CaAuSb (space group P63mc, #186); r²SCAN; density of states within about 0.2 eV of the Fermi energy 0.053 states/eV per atom; polycrystalline shear modulus in the Voigt-Reuss-Hill approximation 29.08 GPa; Young's modulus E in the Hill approximation 73.09 GPa; elastic tensor component C11 139.0 GPa; elastic tensor component C12 73.15 GPa; elastic tensor component C13 22.27 GPa
Nb4AlSiC2 (space group P-6m2, #187); r²SCAN; density of states within about 0.2 eV of the Fermi energy 0.324 states/eV per atom
V5Cr4Ni (space group P4/mmm, #123), (101)-oriented surface, 8.5 Å film; r²SCAN; density of states within about 0.2 eV of the Fermi energy 0.930 states/eV per atom
Ag2RhCl6 (space group R-3, #148), freestanding sheet, 1 layer; DFT-LDA; density of states within about 0.2 eV of the Fermi energy 1.299 states/eV per atom
Cu2P (space group Fm-3m), (111) surface, 12.5 Å film; r²SCAN+D3(BJ); density of states within about 0.2 eV of the Fermi energy 0.424 states/eV per atom
ScPd2Sn, (10-10) film, about 12 Å thick (on the ordered crystal's own axes), with Ag for the outermost Pd; HSE; density of states within about 0.2 eV of the Fermi energy 0.434 states/eV per atom
Ru2AgCu3 (space group Amm2, #38), (010)-oriented surface, 7.5 Å film; r²SCAN; density of states within about 0.2 eV of the Fermi energy 0.798 states/eV per atom
MoNi3 (space group P63/mmc, #194); GGA-PBEsol; density of states within about 0.2 eV of the Fermi energy 1.028 states/eV per atom; polycrystalline shear modulus in the Voigt-Reuss-Hill approximation 102.3 GPa; Young's modulus E in the Hill approximation 270.8 GPa; elastic tensor component C11 413.7 GPa; elastic tensor component C12 211.2 GPa; elastic tensor component C13 147.8 GPa
HfPd2Au6, (100) film, about 12 Å thick (on the ordered crystal's own axes), with Hg for the outermost Au; GGA-PBEsol; density of states within about 0.2 eV of the Fermi energy 0.393 states/eV per atom
Ta3WMo (space group C2/m), (010) surface, 9.1 Å film; GGA-PBEsol; density of states within about 0.2 eV of the Fermi energy 0.821 states/eV per atom
Mg2Rh3In (space group P4/mmm, #123); rev-vdW-DF2; density of states within about 0.2 eV of the Fermi energy 0.443 states/eV per atom
Cu5In (space group Cmmm, #65), (100)-oriented surface, 7.6 Å film; r²SCAN (remark: doubtful); density of states within about 0.2 eV of the Fermi energy 0.330 states/eV per atom
Zr6CuAs2, (10-10) film, about 13 Å thick (on the ordered crystal's own axes), with Hf for the outermost Zr; HSE; density of states within about 0.2 eV of the Fermi energy 0.603 states/eV per atom
Sr2Ti2As2OF2 (space group I4/mmm, #139); MS0; density of states within about 0.2 eV of the Fermi energy 0.372 states/eV per atom
Sc2NiAg (space group P4/mmm, #123), (110)-oriented surface, 4.5 Å film; HSE; density of states within about 0.2 eV of the Fermi energy 0.750 states/eV per atom
TiSbTe (space group Immm, #71), (001)-oriented surface, 12.9 Å film; r²SCAN; density of states within about 0.2 eV of the Fermi energy 0.638 states/eV per atom
MnFe (space group P-6m2, #187), (11-20)-oriented surface, 6.1 Å film; N12 (remark: doubtful); density of states within about 0.2 eV of the Fermi energy 1.402 states/eV per atom; spin polarization P close to the Fermi level 4.44 %; maximum spin magnetic moment on a single atom 2.708 μB
Ti4RuPd (space group P4/mmm, #123), (110)-oriented surface, 8.6 Å film; vdW-DF; density of states within about 0.2 eV of the Fermi energy 1.180 states/eV per atom
MgAg2Cu (space group I-4m2, #119), (100)-oriented surface, 7.9 Å film; HSE; density of states within about 0.2 eV of the Fermi energy 0.267 states/eV per atom
Co3Ag3Cu (space group R3m, #160), (11-20)-oriented surface, 6.7 Å film; DFT-LDA; density of states within about 0.2 eV of the Fermi energy 0.831 states/eV per atom; spin polarization P close to the Fermi level -63.62 %; maximum spin magnetic moment on a single atom 1.806 μB
Pt4Ag (space group C2/m, #12), (001)-oriented surface, 17.9 Å film; DFT-LDA; density of states within about 0.2 eV of the Fermi energy 1.510 states/eV per atom
Bi2AsSe (space group R-3m, #166), (11-20)-oriented surface, 10.2 Å film; HISS; density of states within about 0.2 eV of the Fermi energy 0.164 states/eV per atom
NiAgCu2 (space group I4/mmm), (100) surface, 3.7 Å film; GGA-PBEsol; density of states within about 0.2 eV of the Fermi energy 0.589 states/eV per atom
ZrIr6Al5 (space group Cmmm), (010) surface, 6.3 Å film; GGA-PBEsol; density of states within about 0.2 eV of the Fermi energy 0.779 states/eV per atom
fcc cobalt, (111)-oriented surface, 4.0 Å film; HSE; density of states within about 0.2 eV of the Fermi energy 0.174 states/eV per atom; spin polarization P close to the Fermi level 47.35 %; maximum spin magnetic moment on a single atom 2.123 μB
Rb (space group I4/mmm), (001) surface, 21.3 Å film; MS1; density of states within about 0.2 eV of the Fermi energy 0.955 states/eV per atom
Hf3O (space group P6322), (11-20) surface, 5.5 Å film; r²SCAN; density of states within about 0.2 eV of the Fermi energy 0.844 states/eV per atom
WReS4 (space group Pmmn, #59), freestanding sheet, 3 layers; r²SCAN; density of states within about 0.2 eV of the Fermi energy 0.454 states/eV per atom
Pd5Ag7 (space group C2/m, #12), (100)-oriented surface, 12.9 Å film; r²SCAN; density of states within about 0.2 eV of the Fermi energy 0.381 states/eV per atom
Ir2PdGa3 (space group P4/mmm), (110) surface, 4.1 Å film; GGA-PBEsol; density of states within about 0.2 eV of the Fermi energy 0.877 states/eV per atom
Pd2AsTe (space group P-6m2), (11-20) surface, 4.0 Å film; MGGAC (remark: doubtful); density of states within about 0.2 eV of the Fermi energy 0.703 states/eV per atom
HfCrP (space group Pnma), (001) surface, 3.7 Å film; rMS-RPBEl; density of states within about 0.2 eV of the Fermi energy 0.773 states/eV per atom; spin polarization P close to the Fermi level -13.13 %; maximum spin magnetic moment on a single atom 0.730 μB